When Fe2Ir3 [R-3m, #166] is calculated with PBEsol+DMFT, the largest paramagnetic-state d-shell local moment at long times is 1.931 μB, the largest instantaneous d-shell moment m_inst is 2.474 μB and the mass enhancement m*/m is 3.306.
When Cr2CoIrC [C2/m] is calculated with PBEsol+DMFT, the largest paramagnetic-state d-shell local moment at long times is 0.322 μB, the largest instantaneous d-shell moment m_inst is 1.899 μB and the mass enhancement m*/m is 1.339.